Crystal  Space group  Theory  Density of states at the Fermi level with spin-orbit coupling [per eV per atom]  Cohesion energy calculated with SO coupling [eV/atom]
CaY2Ir2  P4/mbm  DFT-r2SCAN  0.50  5.21